Simulation summary

Mn substituting for Ru at the Σ7 (321)[-111] symmetric tilt grain boundary in CsCl-type RuAl, 1.0 solute atoms per nm² by LDA + Landauer transport (remark: the same calculation in r2SCAN missed its lab check on pure metals' clean boundaries; what a magnetic solute adds depends strongly on the functional; may not be converged) → RA_doped − RA_clean -0.010 fΩ m², specific resistance 1.06 fΩ m², average reflection probability R 59.1 %, ballistic Landauer conductance per unit area 0.5591 ×10¹⁵ S/m²
amorphous In-Ga-Zn oxide (In:Ga:Zn = 10:1:1), Zn atom (bonded to 4 O; to 5 O without the defect; 2.92 Å from the defect) at an O vacancy (charge +2; the missing O was bonded to 2 In and 1 Ga; nearest metals Ga at 2.1 Å, In at 2.4 Å, In at 2.4 Å, Zn at 2.9 Å and In at 3.5 Å) by r2SCAN meta-GGA (remark: such values missed their lab check; a learned potential made the glass) → ⁶⁷Zn C_Q 17.2 MHz, EFG asymmetry parameter η 0.60
the reaction SiFI* → SiI* + F* on Si-terminated Mo5Si3(110) by optB88-vdW//rev-vdW-DF2 (remark: not checked against measurements) → reaction energy E_rxn, non-interacting separate adsorbates 0.35 eV
amorphous HfO2 with 6.7 F per nm², N atom (bonded to 2 C and Hf, and to Hf of the surface; one of 2 alike) of intact adsorbed Hf(NMe2)4, coverage 0.84 per nm² by r²SCAN ΔSCF on r²SCAN+rVV10 geometries (remark: not checked against measurements; one small patch, and a learned potential made the glass; the surface is metastable, as it has a lower form) → N 1s XPS peak shift in binding energy, with N bonded to 2 C and one Hf in vapor-phase Hf(NMe2)4 set to zero 1.14 eV, nitrogen 1s chemical shift (initial-state part, relative to nitrogen bonded to 2 C and Hf in TDMAH vapour) 2.12 eV, final-state (FS) term of the N 1s CLS vs. N coordinated by 2 C and Hf in a free TDMAH molecule -0.98 eV
a-SiO₂ with 4.1 F atoms/nm², etch step (*O)2SiF2 + CF4(g) → (*O)SiF3 + *OCF3 (CF4 breaking the Si-O back bond; once the site has reacted with 1 HF), Si center, neighbors before reaction F (1.56 Å), F (1.57 Å), O (1.60 Å) and O (1.60 Å), scission of the 1.60 Å bond, 1.45 nm² cell by transition-state theory on HSE06-D3(BJ)//r²SCAN+rVV10 with a ωB97M-V cluster correction (remark: r2SCAN+rVV10 missed its lab check on barriers; one patch of a glass that a learned potential made; one site of one small amorphous model; the surface is metastable, as it has a lower form) → log₁₀ of the barrier-crossing rate (s⁻¹ per free site) from the gas phase at 25 °C and 1 Torr -51.9, log₁₀ of the barrier-crossing rate (s⁻¹ per free site) from the gas phase at 250 °C and 1 Torr -28.8, log₁₀ of the barrier-crossing rate (s⁻¹ per free site) from the gas phase at 600 °C and 1 Torr -16.4, log10(k/s⁻¹) for barrier crossing from the adsorbed state at 25 °C -44.1, log10(k/s⁻¹) for barrier crossing from the adsorbed state at 250 °C -20.1
monolayer Bi2Se3 on a polar monolayer of α-In2Se3, 1×1 on 1×1 cells, the polar layer strained to fit, the polar layer's dipole towards Bi2Se3, which lies on its fourfold side by rev-vdW-DF2 (remark: not checked against measurements) → ΔV (vacuum above minus vacuum below) 1.087 V
Si(110) slab with H atoms on the remaining surface sites, band of the antisymmetric deformation of CH3 bonded to Ga (mixed with the antisymmetric deformation of CH3 bonded to Si; 4 modes per cell) at the reacting site after the step Ga(CH3)3(g) → Ga(CH3)2* + CH3* (at two bonded surface atoms (bare Si and bare Si)), computational cell 1.3 nm² in area by r²SCAN+rVV10 (remark: the product may have lower forms) → mean harmonic wavenumber weighted by IR intensity 1437 1/cm, ω_harm (D in place of H) 1039 1/cm
theta-Al₂O₃ [C2/m], silicon–vacancy complex (Si_Al–v_O), charge 0, spin 1/2, on the Al site with 4 O at a mean 1.77 Å and the O site with 3 Al at a mean 1.79 Å, about C1 symmetry, nucleus: O with 4 Al at 1.79 to 2.01 Å, 2.01 Å from the atom with the most spin by HSE06 hybrid DFT → isotropic part of the ¹⁷O hyperfine tensor -51.6 MHz, anisotropic ¹⁷O hyperfine coupling constant b (A∥ = a + 2b) -5.30 MHz, nuclear quadrupole coupling constant of ¹⁷O -1.21 MHz, EFG asymmetry parameter η 0.14, local spin population from Voronoi analysis 0.048 electrons, site-projected net spin of s character (PAW sphere) 0.006 electrons
surface-fluorinated β-Ga₂O₃(010), 11.6 F nm⁻², ligand transfer F* + SiH4 → H* + SiH3F, which hands H to a top Ga atom (originally bonded to 3 F and 2 O), periodic surface cell, 1.37 nm² in area by r²SCAN+rVV10 (remark: the surface is metastable, as it has a lower form) → QTAIM charge of the reacting Ga atom in the transition state 1.90 e, QTAIM charge of the reacting F atom in the transition state -0.82 e, QTAIM charge of the reacting Si atom in the transition state 2.85 e, QTAIM charge of the reacting H atom in the transition state -0.50 e
amorphous gallium-zinc oxide (1:1 Ga:Zn), O atom (bonded to 2 Ga and 1 Zn; 3.99 Å from the defect) at an O vacancy (charge +2; the missing O was bonded to 2 Ga and 2 Zn; nearest metals Ga at 1.8 Å, Ga at 2.0 Å, Zn at 2.1 Å, Zn at 2.6 Å and Zn at 3.4 Å) by HSE06 on r²SCAN geometries (remark: such values missed their lab check; a learned potential made the glass) → ¹⁷O quadrupolar coupling constant C_Q 5.99 MHz
an O vacancy with added H near the interface of orthorhombic HfO2(100) on amorphous SiO2, 0.3 Å into the orthorhombic HfO2 from interface 1 by HSE06 hybrid DFT (remark: one site in one model; the passivant doesn't stay bonded at the defect; its depth differs with its charge; not checked against measurements) → detachment energy of hydrogen as a free atom, with the charge state staying at +2 0.82 eV, detachment energy of hydrogen as a free atom, with the charge state staying at 0 1.61 eV, binding energy (positive if bound) relative to a free H atom (Fermi level at the VBM of orthorhombic HfO2) 5.84 eV, binding energy (positive if bound) relative to a free H atom (Fermi level at mid-gap of orthorhombic HfO2) 2.82 eV
Mo at the Σ9 symmetric tilt GB in fcc Ir with boundary plane (221) and tilt axis [1-10], dopant on Ir site, 1.13 dopant atoms/nm² by PBEsol + Landauer transport (remark: the same calculation in r2SCAN missed its lab check on pure metals' clean boundaries; may not be converged) → RA_doped − RA_clean 0.046 fΩ m², specific resistance 0.656 fΩ m², average reflection probability R 56.4 %, ballistic Landauer conductance per unit area 0.8606 ×10¹⁵ S/m²
amorphous In-Ga oxide (In:Ga = 3:1), mean spectrum of 8 random O atoms, defect-free, quenched sample 7, 1 eV broadening, energy scale calibrated to ZnO's measured peak by r²SCAN with half a core hole (remark: such values missed their lab check; a learned potential made the glass) → onset energy of the oxygen K-edge NEXAFS spectrum at the 0.25 Mb level 531.83 eV, normalized first moment of the O K-edge XAS spectrum over 528–548 eV 538.65 eV, O K-edge NEXAFS peak position (1st of 2) 534.2 eV, position of the 2nd of 2 oxygen K-edge absorption peaks 538.8 eV
the reaction O3* → O2* + O* on Ru(0001) precovered with 2.9 PF3 per nm², 1.02 nm² cell by harmonic transition-state theory on optB88-vdW//rev-vdW-DF2 (remark: the same calculation in rev-vdW-DF2 missed its lab check on clean surfaces' barriers; no saddle was found on the path) → log10 of the reactive sticking coefficient at 300 °C, neglecting site blocking by the layer -0.4
amorphous 2:1:3 indium-gallium-zinc oxide, O atom (bonded to 2 In and 1 Zn; 3.43 Å from the defect) at an O vacancy holding two H (charge 0; as two H on metals; the missing O was bonded to 1 Ga and 3 Zn; nearest metals Zn at 1.9 Å, Zn at 2.0 Å, Zn at 2.5 Å, Ga at 3.2 Å and Zn at 3.3 Å) by r2SCAN meta-GGA (remark: such values missed their lab check; a learned potential made the glass) → ¹⁷O quadrupolar coupling constant C_Q -3.95 MHz, EFG asymmetry parameter η 0.48
dissociation of CH₃CH₂CHC* into CH₃CHCHC* and H* on Si-terminated hexagonal MoSi₂(10-11) by rev-vdW-DF2 → dTS(C-H), breaking bond 1.72 Å, rigid-slab imaginary frequency at the first-order saddle point, given as a positive number 897 1/cm, q_ads(TS), net Bader charge -1.63 e, zero-point vibrational energy correction to the forward reaction barrier -0.23 eV
sphalerite (ZnS), silver–vacancy complex (Ag_Zn–v_S), lowest formation energy configuration for each q by DD-r²SCAN (remark: not checked against measurements) → lowest of the three principal elastic dipole components, charge -1, Fermi level pinned to the VBM (positive = lattice dilation) -13.4 eV, middle eigenvalue of the elastic dipole tensor, charge state -1, EF at the valence band maximum (positive for lattice expansion) -11.0 eV, maximum eigenvalue of the elastic dipole tensor Pij for q = -1 and EF = E_VBM (positive = expansive) -11.0 eV
SiC [F-43m], F on C's site at the Si core of the Lomer edge dislocation, Burgers vector 1/2⟨110⟩, line along ⟨110⟩, glide plane (001), core structure: 5/7 ring, one defect per 12.3 Å of line by HSE06 on r²SCAN geometries (remark: the same calculation in r2SCAN missed its lab check in Si; the crystal between the cell's cores is strongly sheared) → Eb to the dislocation (Eb > 0 attractive), EF − E_VBM = 0.34 eV 2.77 eV, Eb to the dislocation (Eb > 0 attractive), EF − E_VBM = 2.18 eV 3.66 eV
V [Im-3m], in tension along [111], other stresses relaxed by r2SCAN meta-GGA (remark: past the first instability in r2SCAN) → volumetric strain at a tensile strain of 42.5% 14.0 %
substitutional vanadium on an tantalum site in a-TaC, mean across local environments, one per site by r2SCAN meta-GGA (remark: not checked against measurements; a learned potential made the glass; some hops differ from the host atom's; sites were chosen for an easy hop of the host's atom) → solute–vacancy binding energy for an adjacent Ta vacancy (positive = attraction) -0.15 eV, ΔEa vs Ta self-diffusion, vacancy hop (barrier difference − binding) -0.33 eV
regular interfacial Si-N bond at polar 4H-SiC faces covered by nitrided SiO₂, 0.3 Å into the amorphous SiO2 from interface 1, the Si face, (0001), of 4H-SiC against nitrided SiO2, total charge 0, reaction: among the atoms of Si-N + HCl, a step that breaks Si-C and Cl-H and forms Si-Cl, Si-C and N-H by r²SCAN + transition-state theory with a kT/h prefactor (remark: one path at one site in one model; a more direct path may be much lower; more than one step, with one saddle converged; not checked against measurements) → log10 k_−1 (k_−1 in s⁻¹, reverse step, ZPE-corrected) at 125 °C -9.5, log10 k_−1 (k_−1 in s⁻¹, reverse step, ZPE-corrected) at 400 °C -0.1
H interstitial near the amorphous Al₂O₃/amorphous Si₃N₄ interface, depth of 2.3 Å in amorphous Si₃N₄ from interface 2, 1 N neighbor(s) in charge state +1, 1 Al and 1 Si neighbor(s) in charge state -1, EF = E_VBM of a-Si₃N₄, referenced to molecular H₂ by r2SCAN meta-GGA (remark: one site in one model; the H stays a proton, with its electrons on the stack's own atoms; not checked against measurements) → E_form(q = 0) 1.77 eV
amorphous indium tin oxide (In:Sn = 9:1 in atomic ratio) with interstitial hydrogen, 153-atom supercell, sample 6 by HISS + transition-state theory with r²SCAN prefactors (remark: a learned potential made the glass; the activation energy is too high, to judge by measurements on In-Ga-Zn oxides) → log10 of the defect diffusion coefficient in cm²/s for charge state +1 at 100 °C -22.0, log10 of the defect diffusion coefficient in cm²/s for charge state +1 at 200 °C -17.5, log10 of the defect diffusion coefficient in cm²/s for charge state +1 at 300 °C -14.5, log10 of the defect diffusion coefficient in cm²/s for charge state +1 at 400 °C -12.4
clean anatase TiO₂(101) surface, O atom (bonded to H and C; donating an H bond to O) of intact adsorbed CF3COOH, 0.86 nm⁻² coverage by HSE06 ΔSCF on r²SCAN+rVV10 geometries (remark: its lab check passed, but had no case like this) → O 1s core-level binding energy (CLBE, from the surface's pre-adsorption vacuum level, aligned to one measured peak) 539.15 eV, ΔEB(O 1s) relative to the substrate line 3.50 eV